Computed values

At the r²SCAN level, Cs2LuF5 (space group Amm2) shows a static dielectric constant ε0 of 8.

At the r²SCAN level, orthorhombic NiSiSe (space group Pca21) shows a static dielectric constant ε0 of 31.

According to r²SCAN, rhombohedral ZnZrO3 (space group R3c) has a static dielectric constant ε0 of 31.

According to r²SCAN, rhombohedral TmAl3(BO3)4 (space group R32) has a static dielectric constant ε0 of 10.

According to r²SCAN, rhombohedral CaZrN2 (space group R-3m) has a static dielectric constant ε0 of 77.

At the r2SCAN+rVV10 level, monoclinic LuBi2S4Cl (space group C2/m) shows a static dielectric constant ε0 of 47.

At the r²SCAN level, rhombohedral GaSi2P (space group R3m) shows a static dielectric constant ε0 of 12.

At the r2SCAN+rVV10 level, triclinic CsGeTaS5 (space group P1) shows a static dielectric constant ε0 of 14.

According to r²SCAN, Ce3GeO8 (space group I-42m) has a static dielectric constant ε0 of 30.

At the GGA-PBEsol level, trigonal Hg(IO3)2 (space group P3) shows a static dielectric constant ε0 of 12.

According to r²SCAN, Na4LiMg2AlF12 (space group P21) has a static dielectric constant ε0 of 7.

According to r2SCAN+rVV10, monoclinic Be(BF4)F (space group Cc) has a static dielectric constant ε0 of 4.